Computed values

TASK gives TaMoN in P4/nmm, no. 129 a DOS within ~0.4 eV of EF of 0.259 states/eV per atom.
PBEsol gives the Zr_Hf defect in MgHfPt₂Bi₂ in Fdd2, no. 43 (sublattice concentration 1/4) a DOS within ~0.4 eV of EF of 0.146 states/eV per atom.
N12 gives a neutral Pd-on-Cu antisite in RhPdCuAl in F-43m (32-atom cell) a DOS within ~0.4 eV of EF of 0.428 states/eV per atom.
r²SCAN+SOC predicts that SrLaAuIn in F4̄3m, no. 216 has a DOS within ~0.4 eV of EF of 0.630 states/eV per atom.
PBEsol gives Te substituting for As (site 4 of 4) in Ga5AlN2As4 in Cm (1 in 12) (remark: doubtful: it relaxed to a cell whose proportions differ from the given one's by over 8%) a DOS within ~0.4 eV of EF of 0.114 states/eV per atom.
HSE06 gives the neutral v_Ba defect in Ba₄ScNb₃O₁₂ in Im3̄m, no. 229 (40 atoms per supercell) a DOS within ~0.4 eV of EF of 0.195 states/eV per atom.
rMS-RPBEl predicts that the Te_S defect in Nb₅S₄ in I4/m, no. 87 (sublattice concentration 1/12) has a DOS within ~0.4 eV of EF of 0.495 states/eV per atom.
r²SCAN+rVV10 gives Al substituting for Ni in RhNiP in P4/nmm (1 in 8) a DOS within ~0.4 eV of EF of 0.314 states/eV per atom.
HSE06 predicts that a neutral V vacancy (next to 4 Cr and 4 Ru) in V4Cr3Ru in Pmmm (32-atom cell) has a DOS within ~0.4 eV of EF of 0.601 states/eV per atom.
HSE06 predicts that Zr₂AlC in R3̄m, no. 166 has a DOS within ~0.4 eV of EF of 0.271 states/eV per atom.
r2SCAN predicts that Ta substituting for V (6-fold site) in HfNbV2O8 in Cm (1 in 6) has a DOS within ~0.4 eV of EF of 0.083 states/eV per atom, a spin polarization near EF of 98.21 %, a M_tot per cell of 9 μB and a highest spin magnetic moment among all atomic sites of 1.661 μB.
PBEsol predicts that MoW2Pt6Cu3 in Cmmm has a DOS within ~0.4 eV of EF of 0.515 states/eV per atom, a Hill shear modulus of 119.6 GPa, a Hill-averaged Young's modulus of 310.5 GPa, a frequency of the highest optical mode at Γ in the computed cell of 233.8 1/cm, an energy of mixing ΔE_mix (reference states: WPt₂Cu and MoPt₂Cu, both in space group P4/mmm) of -1.638 meV per atom and a Voigt-Reuss-Hill Poisson ratio ν_VRH of 0.298.
r2SCAN gives the Rh_Al defect in gamma′-Ni₃Al (sublattice concentration 1/8) a DOS within ~0.4 eV of EF of 0.682 states/eV per atom, a spin polarization near EF of -52.50 %, a M_tot per cell of 10.79 μB and a highest spin magnetic moment among all atomic sites of 1.186 μB.
r2SCAN predicts that the neutral Pt_Ca defect in CaYPt₂ in P4/mmm, no. 123 (32 atoms per supercell) has a DOS within ~0.4 eV of EF of 0.364 states/eV per atom.
PBEsol predicts that the Ag_Pt defect in MnP-type PtSi (sublattice concentration 1/16) has a DOS within ~0.4 eV of EF of 0.259 states/eV per atom.
PBEsol+U predicts that SrCaN₄ in C2, no. 5 has a DOS within ~0.4 eV of EF of 0.444 states/eV per atom.
r2SCAN predicts that Co substituting for Ni (next to 3 B and 10 Ni) in Ni3B in P1 (1 in 24) (remark: doubtful: the cells may differ in a second way, such as a distortion that only some of them made, so their differences needn't come from the stated change) has a DOS within ~0.4 eV of EF of 0.763 states/eV per atom, a spin polarization near EF of -8.42 %, a M_tot per cell of 2.287 μB and a highest spin magnetic moment among all atomic sites of 1.644 μB.
HSE06 gives BaPdRhGe₂ in I4̄m2, no. 119 a DOS within ~0.4 eV of EF of 0.490 states/eV per atom.
r²SCAN+SOC predicts that the neutral v_Nb defect in TiNb₂Sb in P4₂/mmc, no. 131 (32 atoms per supercell) has a DOS within ~0.4 eV of EF of 0.961 states/eV per atom.
HSE06 predicts that Y substituting for La (12-fold site) in La2Zn2Al3 in Cmcm (25% Y) has a DOS within ~0.4 eV of EF of 0.391 states/eV per atom.
rMS-RPBEl gives the neutral Y_Mg defect in MgYCu₄ in F4̄3m, no. 216 (24 atoms per supercell) a DOS within ~0.4 eV of EF of 0.529 states/eV per atom.
r²SCAN+D3(BJ)-ATM predicts that HfNb₂WSi₂ in Fmm2, no. 42 has a DOS within ~0.4 eV of EF of 0.611 states/eV per atom.
r²SCAN+SOC gives the neutral Ta_Hf defect (site 1 of 3) in Hf₅TaRu₆ in Immm, no. 71 (24 atoms per supercell) a DOS within ~0.4 eV of EF of 0.560 states/eV per atom.
r²SCAN+SOC gives the Cd_Al defect in Nb₂Mo₂AlC₃ in P6₃/mmc, no. 194 (x_Cd = 16.7%) a DOS within ~0.4 eV of EF of 0.416 states/eV per atom.